Simulation summary

## ordered RhBiSe<sub>0.75</sub>S<sub>0.25</sub> in R3, -0.8% strain applied along the [11-20] axis
HISS+SOC results
calculated band gap E<sub>g</sub>: 0.7 eV